## α-cristobalite SiO2(101) with 4.9 single silanols per nm², band of the rock of CH3 bonded to Si (mixed with the antisymmetric Si-C stretch of CH3 bonded to Si; the 3rd highest in wavenumber of 3 such; 2 modes per cell) at the reacting site before the step O-SiMe3* + HfCl4 → O-HfCl3* + SiMe3Cl (earlier: SiMe3(NMe2) binds at O-H and loses NMe2 as HNMe2), 1.6 nm² cell
r²SCAN+rVV10 results
remark: less sure, as it couples to atoms that were held
contribution of the assigned motion to the band: 64 %